Simulation summary

| compound | symmetry | case | theory | result |
|---|---|---|---|---|
| Zr4Ti2O3 | C2/m, monoclinic | - | PBEsol+DMFT | highest long-lived on-site d-electron moment in the paramagnetic (PM) phase 0.072 Bohr magnetons; highest instantaneous on-site magnetic moment of the d electrons 1.522 Bohr magnetons; quasi-particle mass in units of the bare band mass 1.094 |
| WMnCrAl | F-43m | - | PBEsol+DMFT | highest long-lived on-site d-electron moment in the paramagnetic (PM) phase 0.890 Bohr magnetons; highest instantaneous on-site magnetic moment of the d electrons 2.103 Bohr magnetons; quasi-particle mass in units of the bare band mass 1.846 |
| CrAlH6 | R-3, rhombohedral | - | PBEsol+DMFT | highest long-lived on-site d-electron moment in the paramagnetic (PM) phase 3.336 Bohr magnetons; highest instantaneous on-site magnetic moment of the d electrons 3.517 Bohr magnetons |
| V3CrRu4 | Im-3m, cubic | - | PBEsol+DMFT | highest long-lived on-site d-electron moment in the paramagnetic (PM) phase 2.510 Bohr magnetons; highest instantaneous on-site magnetic moment of the d electrons 3.043 Bohr magnetons |
| Ta2WMoC2 | Pm, monoclinic | - | PBEsol+DMFT | highest long-lived on-site d-electron moment in the paramagnetic (PM) phase 0.076 Bohr magnetons; highest instantaneous on-site magnetic moment of the d electrons 1.747 Bohr magnetons; quasi-particle mass in units of the bare band mass 1.036 |
| Mo2P3 | P-6m2, hexagonal | - | PBEsol+DMFT | highest long-lived on-site d-electron moment in the paramagnetic (PM) phase 0.054 Bohr magnetons; highest instantaneous on-site magnetic moment of the d electrons 1.727 Bohr magnetons; quasi-particle mass in units of the bare band mass 1.081 |
| Rb2VF4 | I4/mmm, tetragonal | +1% (001) biaxial strain, out-of-plane dimension fixed | PBEsol+DMFT | highest long-lived on-site d-electron moment in the paramagnetic (PM) phase 2.982 Bohr magnetons; highest instantaneous on-site magnetic moment of the d electrons 3.013 Bohr magnetons |
| PdPt2Sb2 | R-3m | - | PBEsol+DMFT | highest long-lived on-site d-electron moment in the paramagnetic (PM) phase 0.024 Bohr magnetons; highest instantaneous on-site magnetic moment of the d electrons 0.709 Bohr magnetons; quasi-particle mass in units of the bare band mass 1.006 |
| AgMn2GaTe4 | I-42m, tetragonal | - | PBEsol+DMFT | highest long-lived on-site d-electron moment in the paramagnetic (PM) phase 4.811 Bohr magnetons; highest instantaneous on-site magnetic moment of the d electrons 4.832 Bohr magnetons |
| VRuAu2 | P4/mmm, tetragonal | - | PBEsol+DMFT | highest long-lived on-site d-electron moment in the paramagnetic (PM) phase 1.280 Bohr magnetons; highest instantaneous on-site magnetic moment of the d electrons 2.233 Bohr magnetons; quasi-particle mass in units of the bare band mass 2.221 |
| La6MnZnN2 | I4/mmm, tetragonal | +2.4% (110) biaxial strain | PBEsol+DMFT | highest long-lived on-site d-electron moment in the paramagnetic (PM) phase 3.744 Bohr magnetons; highest instantaneous on-site magnetic moment of the d electrons 3.836 Bohr magnetons |
| MnPt5 | Cmmm | - | PBEsol+DMFT | highest long-lived on-site d-electron moment in the paramagnetic (PM) phase 3.981 Bohr magnetons; highest instantaneous on-site magnetic moment of the d electrons 4.082 Bohr magnetons |